Simulation summary

Task: estimate the r²SCAN result for wz-Al0.67Sc0.33N:Ca,Si with 2.08% Ca and 2.08% Si as percentages of all cation sites (zero stress, one Al30Sc16SiCaN48 special quasirandom structure (SQS), single-domain) (remark: the same calculation in r2SCAN+rVV10 missed its lab check).
Answer: piezo coefficient d33 20.9 pm/V, piezo coefficient d31 -7.6 pm/V, piezo coefficient d15 -2.5 pm/V and d33,f (clamped film, along c) 11.56 pm/V

Q: What does r²SCAN give for Hf0.5Zr0.5O2 (polar orthorhombic, No. 29) doped with Gd and Ta on 6.25% and 6.25% of the cation sites respectively (at zero stress, single quasirandom Hf14Zr14Gd2Ta2O64 supercell without domain walls, tensor axes: 1 long axis, 3 along P (P = 0 in fluorite)) (remark: not checked against measurements)?
A: The piezo coefficient d33 is -2.0 pm/V, the piezo coefficient d31 is -4.4 pm/V, the piezo coefficient d32 is -2.1 pm/V, the piezo coefficient d15 is -3.7 pm/V, the piezo coefficient d24 is 8.2 pm/V and the d33,f (clamped film, along c) is -3.91 pm/V.

Task: estimate the PBEsol result for polar orthorhombic (Pca2_1) Hf0.5Zr0.5O2, Al on 12.5% of cation sites, Ti on 6.25% of cation sites, compensating O vacancies on 3.12% of O sites (at zero stress, single quasirandom Hf13Zr13Al4Ti2O62 supercell without domain walls, tensor axes: 1 long axis, 3 along P (P = 0 in fluorite)) (remark: not checked against measurements; a more distorted form of the stress-free polar phase is lower; uncertain, as one strain is very soft).
Answer: piezo coefficient d33 -6.2 pm/V, piezo coefficient d31 -7.7 pm/V, piezo coefficient d32 1.3 pm/V, piezo coefficient d15 -13.0 pm/V and piezo coefficient d24 5.1 pm/V

Q: What does PBEsol give for wurtzite ZnO with Cd on 4.17% of the cation sites (stress-free, one quasi-random Zn46Cd2O48 cell, single domain) (remark: the same calculation in r2SCAN+rVV10 missed its lab check)?
A: The piezo coefficient d33 is 12.4 pm/V, the piezo coefficient d31 is -6.2 pm/V, the piezo coefficient d15 is -14.4 pm/V and the d33,f (clamped film, along c) is 5.98 pm/V.

Q: What does r²SCAN give for wz-GaN:Mg,Nb with 16.7% Mg and 8.33% Nb as percentages of all cation sites (zero stress, one Ga36Mg8Nb4N48 special quasirandom structure (SQS), single-domain) (remark: the same calculation in r2SCAN+rVV10 missed its lab check)?
A: The piezo coefficient d33 is 4.5 pm/V, the piezo coefficient d31 is -1.9 pm/V, the piezo coefficient d15 is -2.9 pm/V and the d33,f (clamped film, along c) is 3.27 pm/V.

Q: What does HSE06 give for polar orthorhombic (Pca2_1) Hf0.5Zr0.5O2, Al on 6.25% of cation sites, Ge on 3.12% of cation sites, compensating O vacancies on 1.56% of O sites (at zero stress, single quasirandom Zr15Hf14Al2GeO63 supercell without domain walls, tensor axes: 1 long axis, 3 along P (P = 0 in fluorite)) (remark: not checked against measurements; the polar phase is strongly distorted; uncertain, as one strain is very soft)?
A: The piezo coefficient d33 is -1.8 pm/V, the piezo coefficient d31 is -7.6 pm/V, the piezo coefficient d32 is -1.7 pm/V, the piezo coefficient d15 is -9.4 pm/V and the piezo coefficient d24 is 11.1 pm/V.

Task: estimate the LDA result for polar orthorhombic (Pca21) ZrO2 with Ga on 3.12% of the cation sites and F on 1.56% of the anion sites (at zero stress, single quasirandom Zr31GaO63F supercell without domain walls, tensor axes: 1 long axis, 3 along P (P = 0 in fluorite)) (remark: not checked against measurements).
Answer: piezo coefficient d33 -3.4 pm/V, piezo coefficient d31 -1.6 pm/V, piezo coefficient d32 -2.8 pm/V, piezo coefficient d15 -3.3 pm/V, piezo coefficient d24 9.5 pm/V and d33,f (clamped film, along c) -4.86 pm/V

Q: What does r2SCAN+rVV10 give for wz-AlN:Ca,Sn with 12.5% Ca and 12.5% Sn as percentages of all cation sites (zero stress, one Al36Ca6Sn6N48 special quasirandom structure (SQS), single-domain) (remark: this method missed its lab check)?
A: The piezo coefficient d33 is 7.7 pm/V, the piezo coefficient d31 is -3.3 pm/V, the piezo coefficient d15 is -4.0 pm/V and the d33,f (clamped film, along c) is 5.30 pm/V.

Q: What does PBEsol give for wurtzite Al0.67Sc0.33N with substitutional Si (4.17% of cations) and substitutional C (4.17% of anions) (zero stress, one Al30Sc16Si2C2N46 special quasirandom structure (SQS), single-domain) (remark: the same calculation in r2SCAN+rVV10 missed its lab check)?
A: The piezo coefficient d33 is 25.7 pm/V, the piezo coefficient d31 is -9.1 pm/V, the piezo coefficient d15 is -2.5 pm/V and the d33,f (clamped film, along c) is 13.63 pm/V.

Task: estimate the HSE06 result for wurtzite-type AlN with indium substituted on 8.33% of the cation sites (zero stress, one Al44In4N48 special quasirandom structure (SQS), single-domain) (remark: the same calculation in r2SCAN+rVV10 missed its lab check).
Answer: piezo coefficient d33 5.2 pm/V, piezo coefficient d31 -2.2 pm/V, piezo coefficient d15 -3.0 pm/V and d33,f (clamped film, along c) 3.92 pm/V

Task: estimate the r2SCAN+rVV10 result for wz-AlN:In,La with 8.33% In and 8.33% La as percentages of all cation sites (zero stress, one Al40In4La4N48 special quasirandom structure (SQS), single-domain) (remark: this method missed its lab check).
Answer: piezo coefficient d33 6.3 pm/V, piezo coefficient d31 -2.7 pm/V, piezo coefficient d15 -5.4 pm/V and d33,f (clamped film, along c) 4.51 pm/V

Q: What does HSE06 give for polar orthorhombic (Pca21) ZrO2 with Gd on 12.5% of the cation sites and Nb on 12.5% of the cation sites (stress-free, one quasi-random Zr24Gd4Nb4O64 cell, single domain, axis 1 the long one and 3 along the polarization as counted from fluorite) (remark: not checked against measurements; the polar phase is strongly distorted; uncertain, as one strain is very soft)?
A: The piezo coefficient d33 is -4.2 pm/V, the piezo coefficient d31 is -13.2 pm/V, the piezo coefficient d32 is -3.7 pm/V, the piezo coefficient d15 is -21.9 pm/V and the piezo coefficient d24 is 14.6 pm/V.